Q: What does HSE give for a sheet of SnSSe (on the lattice of TiSSe) (remark: doubtful)?
A: The electron affinity χ is 4.8 eV.

Task: estimate the HSE06@PBE result for a sheet of Al5Ga3Te4Se4 (-0.8% biaxial strain in its plane) (remark: doubtful).
Answer: electron affinity χ 3.5 eV

Q: What does HSE give for a sheet of Ge2SSe (+0.5% biaxial strain in its plane)?
A: The electron affinity χ is 3.1 eV.

Task: estimate the HSE result for a sheet of VBr3 (+1% biaxial strain in its plane).
Answer: electron affinity χ 5.0 eV

Q: What does GGA-PBEsol give for an atomically thin sheet of Bi2Sc2SeTe5 (remark: doubtful)?
A: The electron affinity χ is 4.3 eV.

Q: What does RPBE give for an atomically thin sheet of GeTe (biaxial in-plane strain ε = -1.5%)?
A: The electron affinity χ is 3.3 eV.

Task: estimate the GGA-PBEsol result for an atomically thin sheet of WMoSe4 (biaxial in-plane strain ε = +0.5%).
Answer: electron affinity χ 3.7 eV

Q: What does PBE+D3 give for an atomically thin sheet of Sb2Te3?
A: The electron affinity χ is 4.3 eV.

Q: What does PBE+D3(BJ) give for a sheet of Bi2Se3?
A: The electron affinity χ is 5.0 eV.

Q: What does GGA-PBE give for an atomically thin sheet of BiSb3Te6?
A: The electron affinity χ is 4.4 eV.

Q: What does GGA-PBEsol give for an atomically thin sheet of GeBrI (remark: doubtful)?
A: The electron affinity χ is 4.1 eV.

Q: What does PBE+D3(BJ) give for an atomically thin sheet of Al8Te2Se5S?
A: The electron affinity χ is 3.8 eV.